Relaxed structures from a DFT study of Pb on Ga's site in free-standing monolayer GaSe

They can include metastable forms and reference structures, such as a clean host or a free molecule. Learned potentials proposed many of the starting structures, and made any amorphous part.

A slab (Ga127PbSe128, charge +1), relaxed in r2SCAN+rVV10:
256
Lattice="30.0046 0 0 -15.0023 25.9848 0 0 0 21" pbc="T T F"
Se 3.76 2.172 8.13
Se 7.507 2.168 8.114
Se 11.253 2.167 8.104
Se 15.002 2.167 8.101
Se 18.751 2.167 8.106
Se 22.499 2.168 8.114
Se 26.245 2.171 8.133
Se 0 2.282 8.064
Se -1.881 5.423 8.134
Se 1.881 5.423 8.135
Se 5.631 5.417 8.115
Se 9.379 5.415 8.106
Se 13.128 5.415 8.101
Se 16.877 5.415 8.101
Se 20.626 5.415 8.106
Se 24.374 5.417 8.115
Se -3.753 8.665 8.108
Se 0 8.661 8.115
Se 3.753 8.666 8.107
Se 7.503 8.662 8.106
Se 11.253 8.662 8.101
Se 15.002 8.662 8.099
Se 18.752 8.662 8.101
Se 22.502 8.662 8.106
Se -5.627 11.91 8.102
Se -1.876 11.908 8.105
Se 1.876 11.908 8.105
Se 5.627 11.91 8.102
Se 9.378 11.909 8.101
Se 13.128 11.908 8.101
Se 16.877 11.908 8.101
Se 20.627 11.909 8.101
Se -7.502 15.156 8.102
Se -3.751 15.157 8.1
Se 0 15.157 8.099
Se 3.751 15.157 8.1
Se 7.502 15.156 8.102
Se 11.253 15.156 8.105
Se 15.002 15.154 8.106
Se 18.752 15.155 8.105
Se -9.374 18.401 8.107
Se -5.627 18.406 8.104
Se -1.876 18.406 8.099
Se 1.876 18.406 8.099
Se 5.627 18.406 8.104
Se 9.374 18.401 8.106
Se 13.127 18.4 8.114
Se 16.878 18.4 8.114
Se -11.247 21.643 8.13
Se 11.247 21.644 8.132
Se 15.002 21.642 8.129
Se -7.501 21.654 8.113
Se -3.752 21.655 8.103
Se 0 21.655 8.1
Se 3.752 21.655 8.105
Se 7.502 21.654 8.113
Se -13.026 24.844 8.06
Se 13.026 24.844 8.061
Se -9.365 24.903 8.132
Se -5.621 24.902 8.106
Se -1.874 24.903 8.102
Se 1.874 24.903 8.102
Se 5.621 24.902 8.106
Se 9.365 24.903 8.13
Ga 0 0 8.704
Ga 3.801 0.026 9.301
Ga 7.53 0.008 9.279
Ga 11.261 0.004 9.266
Ga 15.002 0.003 9.262
Ga 18.744 0.002 9.267
Ga 22.475 0.008 9.279
Ga 26.202 0.025 9.303
Ga 1.924 3.28 9.305
Ga 5.656 3.265 9.285
Ga 9.39 3.256 9.271
Ga 13.131 3.252 9.264
Ga 16.873 3.252 9.264
Ga 20.615 3.255 9.271
Ga 24.349 3.266 9.286
Ga 28.081 3.282 9.306
Ga -0.001 6.514 9.29
Ga 3.772 6.517 9.281
Ga 7.514 6.504 9.271
Ga 11.258 6.5 9.264
Ga 15.002 6.498 9.262
Ga 18.746 6.5 9.264
Ga 22.491 6.504 9.272
Ga 26.233 6.517 9.282
Ga 9.382 9.746 9.264
Ga 13.129 9.743 9.262
Ga 16.876 9.743 9.262
Ga 20.623 9.746 9.264
Ga -5.632 9.751 9.267
Ga -1.879 9.751 9.272
Ga 1.879 9.751 9.271
Ga 5.632 9.751 9.267
Ga -3.753 12.994 9.263
Ga 0 12.995 9.263
Ga 3.753 12.994 9.263
Ga 7.504 12.991 9.262
Ga 11.253 12.987 9.264
Ga 15.002 12.985 9.264
Ga 18.751 12.987 9.264
Ga 22.501 12.991 9.262
Ga -5.625 16.238 9.263
Ga -1.875 16.241 9.26
Ga 1.875 16.241 9.26
Ga 5.625 16.238 9.263
Ga 9.375 16.231 9.266
Ga 13.127 16.225 9.271
Ga 16.878 16.225 9.271
Ga 20.63 16.231 9.266
Ga -7.497 19.482 9.27
Ga -3.748 19.487 9.263
Ga 0 19.488 9.26
Ga 3.748 19.487 9.263
Ga 7.497 19.482 9.27
Ga 11.244 19.459 9.279
Ga 15.003 19.454 9.284
Ga 18.761 19.46 9.279
Ga -9.361 22.727 9.286
Ga -5.618 22.736 9.27
Ga -1.873 22.738 9.263
Ga 1.873 22.738 9.263
Ga 5.618 22.736 9.27
Ga 9.361 22.729 9.287
Ga 13.123 22.678 9.301
Ga 16.882 22.679 9.3
Pb -15 25.981 11.492
Ga 3.805 -0.002 11.737
Ga 7.539 0.007 11.709
Ga 11.265 0.004 11.698
Ga 15.002 0.003 11.695
Ga 18.74 0.002 11.699
Ga 22.467 0.007 11.71
Ga -1.898 3.295 11.742
Ga 1.9 3.294 11.741
Ga 5.65 3.262 11.717
Ga 9.391 3.256 11.703
Ga 13.132 3.253 11.696
Ga 16.873 3.253 11.696
Ga 20.614 3.256 11.704
Ga 24.355 3.262 11.718
Ga -0.001 6.522 11.72
Ga 3.776 6.524 11.711
Ga 7.516 6.504 11.704
Ga 11.259 6.501 11.697
Ga 15.002 6.499 11.694
Ga 18.745 6.501 11.697
Ga 22.489 6.504 11.704
Ga 26.23 6.523 11.713
Ga 9.383 9.746 11.696
Ga 13.129 9.743 11.694
Ga 16.875 9.743 11.694
Ga 20.622 9.746 11.696
Ga -5.634 9.755 11.699
Ga -1.88 9.756 11.704
Ga 1.881 9.756 11.704
Ga 5.634 9.755 11.699
Ga -3.753 12.996 11.695
Ga 0 12.998 11.695
Ga 3.753 12.996 11.695
Ga 7.504 12.991 11.695
Ga 11.253 12.986 11.696
Ga 15.002 12.984 11.697
Ga 18.751 12.986 11.696
Ga 22.501 12.991 11.695
Ga -5.624 16.237 11.695
Ga -1.875 16.241 11.692
Ga 1.875 16.241 11.692
Ga 5.624 16.237 11.695
Ga 9.373 16.227 11.699
Ga 13.127 16.224 11.704
Ga 16.878 16.223 11.703
Ga 20.632 16.227 11.699
Ga -7.493 19.479 11.703
Ga -3.746 19.486 11.695
Ga 0 19.488 11.692
Ga 3.746 19.486 11.695
Ga 7.494 19.478 11.703
Ga 11.239 19.452 11.71
Ga 15.003 19.46 11.717
Ga 18.765 19.452 11.709
Ga -13.097 22.689 11.737
Ga -9.354 22.723 11.715
Ga -5.613 22.735 11.702
Ga -1.871 22.737 11.695
Ga 1.871 22.737 11.695
Ga 5.613 22.735 11.702
Ga 9.354 22.724 11.716
Ga 13.098 22.69 11.738
Ga 11.198 25.981 11.739
Se 3.761 2.17 12.878
Se 7.515 2.169 12.872
Se 11.259 2.167 12.861
Se 15.002 2.166 12.858
Se 18.746 2.167 12.86
Se 22.49 2.169 12.873
Se 26.244 2.17 12.877
Se 0.001 2.275 12.94
Se 1.891 5.45 12.877
Se 5.637 5.422 12.873
Se 9.385 5.418 12.864
Se 13.13 5.415 12.858
Se 16.875 5.415 12.858
Se 20.62 5.418 12.864
Se 24.368 5.423 12.874
Se -1.89 5.45 12.88
Se -3.758 8.679 12.87
Se 0 8.68 12.872
Se 3.759 8.679 12.87
Se 7.506 8.667 12.86
Se 11.255 8.663 12.858
Se 15.002 8.662 12.857
Se 18.75 8.663 12.858
Se 22.499 8.667 12.86
Se -5.628 11.915 12.858
Se -1.876 11.917 12.859
Se 1.876 11.917 12.859
Se 5.628 11.915 12.858
Se 9.377 11.909 12.858
Se 13.127 11.906 12.858
Se 16.877 11.906 12.858
Se 20.627 11.909 12.858
Se 15.002 15.148 12.864
Se -7.498 15.153 12.858
Se -3.749 15.159 12.856
Se 0 15.16 12.855
Se 3.749 15.159 12.856
Se 7.498 15.153 12.858
Se 11.249 15.151 12.861
Se 18.755 15.151 12.861
Se -9.365 18.39 12.869
Se -5.619 18.402 12.859
Se -1.873 18.405 12.855
Se 1.873 18.405 12.855
Se 5.619 18.401 12.859
Se 9.365 18.39 12.869
Se 13.124 18.392 12.872
Se 16.881 18.392 12.872
Se -11.227 21.622 12.876
Se -7.486 21.646 12.869
Se 7.486 21.645 12.869
Se 11.227 21.622 12.875
Se 15.003 21.642 12.876
Se -3.743 21.651 12.859
Se 0 21.652 12.856
Se 3.743 21.651 12.859
Se -13.028 24.844 12.937
Se 13.03 24.845 12.938
Se -9.337 24.897 12.874
Se -5.606 24.9 12.869
Se -1.869 24.901 12.858
Se 1.869 24.901 12.858
Se 5.606 24.9 12.868
Se 9.336 24.897 12.877

A slab (Ga71PbSe72, net moment 1 μB), relaxed in rev-vdW-DF2:
144
Lattice="22.7553 0 0 -11.3777 19.7067 0 0 0 21" pbc="T T F"
Se 0.001 2.295 7.926
Se -9.388 18.559 7.925
Se 9.388 18.558 7.922
Se 7.581 2.193 8.014
Se 11.377 2.191 8.014
Se 15.174 2.193 8.015
Se -1.901 5.474 8.047
Se 1.901 5.475 8.046
Se 5.69 5.469 8.014
Se 9.482 5.475 8.01
Se 13.272 5.474 8.011
Se 17.065 5.469 8.014
Se -3.794 8.761 8.004
Se 0 8.758 8.014
Se 3.793 8.762 8.004
Se 7.586 8.758 8.014
Se 11.377 8.758 8.01
Se 15.168 8.757 8.013
Se -5.687 12.041 8.004
Se -1.897 12.042 8.011
Se 1.896 12.043 8.012
Se 5.686 12.041 8.005
Se 9.486 12.045 8.015
Se 13.268 12.045 8.014
Se -7.587 15.323 8.046
Se -3.793 15.327 8.014
Se 0 15.328 8.012
Se 3.792 15.327 8.015
Se 7.587 15.322 8.049
Se -5.685 18.615 8.045
Se -1.893 18.611 8.005
Se 1.893 18.611 8.006
Se 5.685 18.616 8.049
Se 3.78 2.183 8.077
Se 18.976 2.182 8.078
Se 11.377 15.343 8.077
Ga 22.754 -0.002 8.893
Ga 7.602 0.006 9.197
Ga 11.377 -0.001 9.187
Ga 15.152 0.006 9.199
Ga -1.876 3.288 9.235
Ga 1.877 3.289 9.234
Ga 5.698 3.29 9.213
Ga 9.48 3.287 9.192
Ga 13.274 3.287 9.192
Ga 17.057 3.289 9.213
Ga 0 6.579 9.209
Ga 3.806 6.581 9.197
Ga 7.586 6.567 9.192
Ga 11.377 6.569 9.19
Ga 15.168 6.567 9.192
Ga 18.948 6.58 9.197
Ga -5.689 9.854 9.186
Ga -1.9 9.853 9.19
Ga 1.898 9.853 9.19
Ga 5.687 9.854 9.187
Ga 9.483 9.853 9.192
Ga 13.271 9.853 9.192
Ga -3.795 13.135 9.19
Ga -0.001 13.137 9.189
Ga 3.794 13.135 9.191
Ga 7.581 13.119 9.199
Ga 11.377 13.128 9.212
Ga 15.173 13.12 9.197
Ga -9.468 16.437 9.233
Ga -5.68 16.417 9.209
Ga -1.896 16.424 9.19
Ga 1.895 16.424 9.191
Ga 5.679 16.417 9.211
Ga 9.468 16.439 9.234
Ga -7.59 19.688 9.233
Ga 7.592 19.687 9.235
Ga 11.378 -0.001 11.645
Ga 11.377 6.569 11.648
Ga -5.689 9.854 11.644
Ga -1.9 9.857 11.649
Ga 1.899 9.857 11.649
Ga 5.688 9.854 11.645
Ga -3.791 13.132 11.649
Ga -0.001 13.138 11.646
Ga -1.891 16.423 11.649
Ga 7.622 0.006 11.652
Ga 15.132 0.006 11.653
Ga -1.878 3.329 11.707
Ga 1.877 3.329 11.707
Ga 5.696 3.289 11.668
Ga 9.482 3.289 11.65
Ga 13.274 3.288 11.651
Ga 17.058 3.289 11.668
Ga -0.001 6.593 11.665
Ga 3.816 6.599 11.652
Ga 7.588 6.568 11.651
Ga 15.166 6.567 11.65
Ga 18.939 6.599 11.651
Ga 9.484 9.852 11.651
Ga 13.27 9.851 11.65
Ga 3.791 13.133 11.65
Ga 7.571 13.103 11.653
Ga 11.377 13.129 11.668
Ga 15.183 13.103 11.651
Ga -9.435 16.415 11.705
Ga -5.668 16.41 11.665
Ga 1.891 16.423 11.65
Ga 5.668 16.41 11.667
Ga 9.433 16.417 11.707
Ga -7.557 19.668 11.705
Ga 7.556 19.667 11.708
Pb -0.002 0.004 11.774
Se 3.791 2.189 12.833
Se 7.595 2.192 12.84
Se 11.377 2.19 12.824
Se 15.16 2.192 12.842
Se 18.964 2.188 12.833
Se -1.926 5.533 12.837
Se 1.925 5.533 12.837
Se 5.695 5.482 12.84
Se 9.484 5.476 12.83
Se 13.27 5.476 12.83
Se 17.059 5.482 12.84
Se -3.8 8.777 12.836
Se -0.001 8.779 12.837
Se 3.799 8.777 12.836
Se 7.584 8.759 12.824
Se 11.377 8.755 12.83
Se 15.17 8.758 12.824
Se -5.677 12.028 12.835
Se -1.894 12.044 12.827
Se 1.893 12.044 12.827
Se 5.676 12.028 12.837
Se 9.478 12.033 12.842
Se 13.276 12.033 12.84
Se -7.55 15.274 12.837
Se -3.775 15.317 12.837
Se 0 15.324 12.827
Se 3.774 15.317 12.839
Se 7.549 15.274 12.838
Se 11.377 15.329 12.833
Se -5.626 18.607 12.836
Se -1.878 18.609 12.836
Se 1.876 18.609 12.837
Se 5.624 18.607 12.839
Se -0.001 2.482 13.078
Se -9.234 18.467 13.072
Se 9.232 18.468 13.076

A slab (Ga127PbSe128, net moment 1 μB), relaxed in r2SCAN+rVV10:
256
Lattice="30.0046 0 0 -15.0023 25.9848 0 0 0 21" pbc="T T F"
Se -12.997 24.825 7.866
Se 7.502 2.171 8.027
Se 11.256 2.167 8.027
Se 15.01 2.167 8.031
Se -0.002 2.255 7.981
Se 5.628 5.415 8.03
Se 9.381 5.416 8.024
Se 13.134 5.414 8.026
Se 16.886 5.412 8.036
Se 3.751 8.672 8.026
Se 7.503 8.662 8.024
Se 11.257 8.661 8.021
Se 15.008 8.659 8.028
Se 18.759 8.656 8.037
Se -5.626 11.906 8.036
Se -1.877 11.906 8.039
Se 1.873 11.91 8.032
Se 5.626 11.914 8.019
Se 9.379 11.91 8.019
Se 13.131 11.908 8.023
Se 16.881 11.906 8.029
Se 20.63 11.904 8.034
Se -7.5 15.152 8.028
Se -3.751 15.155 8.03
Se -0.002 15.158 8.028
Se 3.749 15.16 8.025
Se 7.499 15.158 8.021
Se 11.253 15.159 8.029
Se 15.003 15.155 8.031
Se 18.752 15.155 8.033
Se -9.373 18.397 8.027
Se -5.625 18.403 8.028
Se -1.875 18.405 8.026
Se 1.875 18.407 8.028
Se 5.626 18.409 8.036
Se 9.371 18.405 8.033
Se 13.128 18.406 8.04
Se 16.871 18.405 8.036
Se -7.495 21.649 8.026
Se -3.747 21.653 8.027
Se 0.003 21.655 8.029
Se 3.754 21.657 8.042
Se -9.352 24.904 8.045
Se -5.613 24.902 8.022
Se -1.868 24.903 8.025
Se 1.881 24.903 8.035
Se 13.071 24.871 8.019
Se 3.736 2.171 8.084
Se 18.765 2.166 8.05
Se 22.52 2.166 8.076
Se -1.878 5.401 8.114
Se 1.879 5.421 8.084
Se 20.637 5.409 8.056
Se 24.386 5.398 8.075
Se -3.75 8.658 8.051
Se -0.003 8.66 8.051
Se 22.509 8.651 8.051
Se -11.246 21.634 8.051
Se 7.505 21.658 8.059
Se 11.254 21.656 8.105
Se 14.985 21.666 8.104
Se 5.632 24.902 8.053
Se 9.393 24.91 8.129
Se 26.276 2.146 8.17
Ga -14.905 25.96 8.881
Ga 7.526 0.007 9.191
Ga 11.26 0 9.185
Ga 15.006 0.001 9.19
Ga 18.753 -0.002 9.206
Ga 22.49 0.005 9.24
Ga 13.132 3.25 9.187
Ga 16.882 3.248 9.199
Ga 20.635 3.247 9.222
Ga 1.86 3.255 9.248
Ga 5.638 3.256 9.203
Ga 9.38 3.252 9.186
Ga 0.003 6.51 9.237
Ga 3.77 6.516 9.201
Ga 7.506 6.498 9.186
Ga 11.258 6.498 9.184
Ga 15.007 6.495 9.19
Ga 18.756 6.495 9.203
Ga 22.508 6.491 9.222
Ga 26.243 6.507 9.236
Ga -5.626 9.746 9.206
Ga -1.877 9.746 9.209
Ga 1.878 9.748 9.198
Ga 9.381 9.745 9.18
Ga 13.131 9.743 9.184
Ga 16.881 9.742 9.191
Ga 20.63 9.741 9.2
Ga 5.63 9.752 9.182
Ga -7.501 12.99 9.193
Ga -3.753 12.993 9.195
Ga -0.001 12.995 9.192
Ga 3.752 12.994 9.184
Ga 7.503 12.992 9.179
Ga 11.254 12.99 9.183
Ga 15.004 12.988 9.188
Ga 18.754 12.988 9.191
Ga -9.373 16.234 9.19
Ga -5.626 16.238 9.189
Ga -1.876 16.241 9.188
Ga 1.874 16.241 9.187
Ga 5.625 16.239 9.186
Ga 9.373 16.236 9.187
Ga 13.128 16.237 9.194
Ga 16.876 16.237 9.194
Ga -7.5 19.485 9.188
Ga -3.75 19.488 9.186
Ga -0.001 19.489 9.188
Ga 3.748 19.488 9.194
Ga 7.5 19.485 9.205
Ga 11.246 19.464 9.212
Ga 15 19.475 9.218
Ga 18.758 19.465 9.198
Ga -13.108 22.749 9.199
Ga -9.364 22.73 9.193
Ga -5.622 22.738 9.186
Ga -1.873 22.738 9.187
Ga 1.874 22.738 9.195
Ga 5.624 22.737 9.214
Ga -11.25 25.962 9.19
Ga -1.843 3.242 9.297
Ga 24.376 3.249 9.267
Ga 9.366 22.728 9.252
Ga 13.118 22.754 9.279
Ga 11.278 25.96 9.319
Ga 7.53 0.008 11.619
Ga 11.258 0 11.617
Ga 14.997 0.001 11.622
Ga 16.875 3.25 11.63
Ga 5.639 3.258 11.632
Ga 9.382 3.252 11.618
Ga 13.129 3.25 11.619
Ga 3.786 6.542 11.628
Ga 7.51 6.5 11.618
Ga 11.258 6.498 11.615
Ga 15.004 6.496 11.621
Ga 18.751 6.498 11.635
Ga 9.382 9.745 11.612
Ga 13.13 9.743 11.615
Ga 16.878 9.743 11.623
Ga 20.626 9.745 11.631
Ga -5.633 9.761 11.637
Ga -1.879 9.76 11.642
Ga 1.884 9.76 11.631
Ga 5.637 9.761 11.614
Ga -7.504 12.996 11.624
Ga -3.754 13 11.626
Ga -0.001 13.001 11.623
Ga 3.753 12.997 11.616
Ga 7.503 12.99 11.61
Ga 11.254 12.986 11.614
Ga 15.004 12.986 11.619
Ga 18.752 12.99 11.622
Ga -9.373 16.235 11.622
Ga -5.627 16.241 11.62
Ga -1.877 16.244 11.619
Ga 1.872 16.241 11.618
Ga 5.621 16.233 11.618
Ga 9.365 16.221 11.619
Ga 13.128 16.231 11.626
Ga 16.876 16.235 11.626
Ga 11.226 19.431 11.639
Ga -7.5 19.485 11.621
Ga -3.751 19.489 11.617
Ga -0.005 19.488 11.619
Ga 3.741 19.483 11.626
Ga 7.489 19.472 11.637
Ga 14.999 19.473 11.646
Ga 18.76 19.461 11.626
Ga -13.104 22.748 11.644
Ga -9.363 22.73 11.622
Ga -5.622 22.738 11.618
Ga -1.877 22.738 11.618
Ga 1.865 22.736 11.626
Ga 5.608 22.731 11.646
Ga -11.251 25.961 11.634
Ga 3.73 25.982 11.637
Ga 22.45 0.002 11.667
Pb 29.864 0.049 11.71
Ga 20.627 3.25 11.655
Ga 24.378 3.248 11.696
Ga -1.839 3.303 11.747
Ga 1.863 3.303 11.694
Ga -3.775 6.536 11.663
Ga 0.007 6.533 11.667
Ga 22.502 6.496 11.654
Ga 9.342 22.71 11.681
Ga 13.064 22.721 11.727
Ga 11.218 25.919 11.77
Se 3.761 2.163 12.775
Se 7.513 2.17 12.787
Se 11.255 2.166 12.777
Se 14.998 2.165 12.784
Se 18.742 2.164 12.798
Se 22.488 2.165 12.837
Se 26.266 2.161 12.845
Se 5.641 5.425 12.791
Se 9.385 5.418 12.777
Se 13.128 5.415 12.779
Se 16.873 5.415 12.79
Se 20.619 5.419 12.808
Se 24.373 5.426 12.835
Se -1.898 5.494 12.832
Se 1.922 5.488 12.802
Se -3.762 8.7 12.814
Se 0.006 8.7 12.809
Se 3.771 8.698 12.793
Se 7.508 8.668 12.773
Se 11.255 8.662 12.775
Se 15.002 8.662 12.78
Se 18.75 8.664 12.791
Se 22.5 8.67 12.799
Se -5.631 11.925 12.792
Se -1.876 11.928 12.79
Se 1.879 11.926 12.783
Se 5.631 11.919 12.777
Se 9.377 11.908 12.773
Se 13.127 11.906 12.777
Se 16.877 11.907 12.782
Se 20.627 11.912 12.786
Se 7.493 15.145 12.779
Se 11.248 15.147 12.778
Se 15.003 15.147 12.784
Se -7.5 15.158 12.784
Se -3.752 15.165 12.783
Se -0.003 15.164 12.782
Se 3.746 15.158 12.779
Se 18.755 15.154 12.782
Se -9.366 18.393 12.788
Se -5.624 18.406 12.779
Se -1.879 18.407 12.78
Se 1.866 18.403 12.783
Se 5.61 18.392 12.787
Se 9.35 18.366 12.8
Se 13.123 18.385 12.802
Se 16.881 18.393 12.797
Se -11.235 21.626 12.772
Se -7.491 21.65 12.783
Se 3.73 21.645 12.792
Se 7.464 21.626 12.819
Se 11.2 21.567 12.819
Se 15.012 21.648 12.79
Se -3.75 21.653 12.778
Se -0.009 21.651 12.782
Se -9.343 24.905 12.766
Se -5.61 24.901 12.784
Se -1.876 24.901 12.781
Se 1.856 24.899 12.791
Se 5.581 24.892 12.817
Se 9.281 24.881 12.843
Se -12.984 24.825 12.93
Se 0.037 2.471 13.079
Se 12.842 24.701 13.134

A slab (Ga71PbSe72, charge -1), relaxed in r2SCAN+rVV10:
144
Lattice="22.5035 0 0 -11.2517 19.4886 0 0 0 21" pbc="T T F"
Se 7.486 2.171 7.935
Se 11.253 2.168 7.924
Se 15.019 2.171 7.935
Se 5.624 5.396 7.934
Se 9.377 5.413 7.92
Se 13.128 5.413 7.92
Se 16.881 5.396 7.936
Se -3.748 8.661 7.908
Se 0.001 8.653 7.935
Se 3.75 8.662 7.908
Se 7.505 8.66 7.923
Se 11.252 8.662 7.92
Se 15 8.659 7.924
Se -5.624 11.91 7.908
Se -1.876 11.909 7.922
Se 1.877 11.909 7.922
Se 5.625 11.911 7.908
Se 9.391 11.92 7.935
Se 13.114 11.92 7.935
Se -3.757 15.162 7.934
Se 0.001 15.159 7.922
Se 3.758 15.162 7.935
Se -1.875 18.404 7.908
Se 1.877 18.404 7.908
Se 0.001 2.179 7.955
Se -1.876 5.395 7.995
Se 1.877 5.396 7.994
Se -7.516 15.165 7.995
Se 7.518 15.165 7.995
Se -9.364 18.399 7.954
Se -5.64 18.415 7.995
Se 5.641 18.415 7.995
Se 9.365 18.399 7.957
Se 3.716 2.145 8.063
Se 18.788 2.145 8.063
Se 11.252 15.198 8.062
Ga 7.517 0.006 9.093
Ga 14.989 0.005 9.094
Ga 5.619 3.243 9.133
Ga 9.369 3.247 9.082
Ga 13.135 3.247 9.082
Ga 16.886 3.243 9.134
Ga 0.001 6.497 9.126
Ga 3.764 6.505 9.093
Ga 7.498 6.489 9.081
Ga 11.252 6.496 9.077
Ga 15.007 6.489 9.082
Ga 18.741 6.505 9.093
Ga -5.621 9.746 9.069
Ga -1.878 9.74 9.08
Ga 1.88 9.74 9.08
Ga 5.622 9.746 9.068
Ga 9.381 9.751 9.082
Ga 13.124 9.751 9.082
Ga -3.755 12.991 9.08
Ga 0.001 12.992 9.077
Ga 3.756 12.991 9.08
Ga 7.5 12.977 9.093
Ga 11.252 13.001 9.134
Ga 15.005 12.976 9.093
Ga -5.624 16.239 9.126
Ga -1.876 16.245 9.08
Ga 1.878 16.245 9.081
Ga 5.625 16.239 9.127
Ga 0.001 19.483 9.069
Ga -1.814 3.232 9.194
Ga 1.815 3.233 9.194
Ga -9.359 16.301 9.194
Ga 9.36 16.3 9.195
Ga -7.545 19.443 9.193
Ga 7.545 19.443 9.195
Ga 0.002 0 9.268
Ga 7.563 0.003 11.517
Ga 14.941 0.004 11.517
Ga 9.373 3.251 11.513
Ga 13.131 3.251 11.514
Ga 3.785 6.547 11.516
Ga 7.503 6.491 11.513
Ga 11.252 6.496 11.507
Ga 15.002 6.491 11.514
Ga 18.719 6.547 11.517
Ga -5.621 9.746 11.499
Ga -1.88 9.749 11.513
Ga 1.881 9.749 11.513
Ga 5.622 9.747 11.499
Ga 9.382 9.746 11.513
Ga 13.123 9.746 11.514
Ga 7.475 12.937 11.517
Ga 15.03 12.937 11.517
Ga -3.748 12.985 11.513
Ga 0.001 12.992 11.506
Ga 3.75 12.985 11.513
Ga -1.868 16.242 11.513
Ga 1.869 16.242 11.513
Ga 0.001 19.483 11.499
Ga 5.62 3.244 11.561
Ga 16.884 3.244 11.562
Ga -1.832 3.311 11.637
Ga 1.834 3.312 11.638
Ga 0.001 6.523 11.556
Ga 11.252 12.999 11.562
Ga -9.3 16.245 11.637
Ga -5.602 16.227 11.557
Ga 5.603 16.226 11.557
Ga 9.301 16.246 11.639
Ga -7.466 19.42 11.637
Ga 7.468 19.42 11.639
Pb 0 0 12.183
Se 3.749 2.164 12.721
Se 7.521 2.167 12.692
Se 11.252 2.163 12.659
Se 14.984 2.167 12.693
Se 18.756 2.164 12.721
Se 5.638 5.429 12.692
Se 9.383 5.417 12.67
Se 13.122 5.417 12.671
Se 16.867 5.429 12.693
Se -1.935 5.525 12.698
Se 1.936 5.526 12.699
Se -3.765 8.697 12.683
Se 0.001 8.7 12.686
Se 3.766 8.697 12.682
Se 7.5 8.662 12.658
Se 11.252 8.654 12.67
Se 15.004 8.662 12.659
Se -5.602 11.879 12.683
Se -1.869 11.912 12.667
Se 1.871 11.912 12.667
Se 5.603 11.878 12.683
Se 9.369 11.892 12.693
Se 13.136 11.892 12.693
Se -7.433 15.049 12.699
Se 7.434 15.049 12.699
Se -3.717 15.138 12.686
Se 3.718 15.138 12.686
Se 0.001 15.152 12.667
Se 11.252 15.159 12.721
Se -5.498 18.401 12.699
Se -1.836 18.401 12.683
Se 1.837 18.401 12.683
Se 5.499 18.401 12.699
Se 0.001 2.706 13.089
Se -8.908 18.136 13.088
Se 8.908 18.135 13.092
